Task: estimate the MACE-MPA-0 (machine-learned potential) result for ordered Ta1.5Nb0.5WCo (Pmm2).
Answer: incompressibility 227 GPa

Task: estimate the HSE06+D3(BJ) result for STe2 (Fmm2) (remark: doubtful: it includes the strain energy of another functional's geometry).
Answer: heat of formation 0.23 eV per atom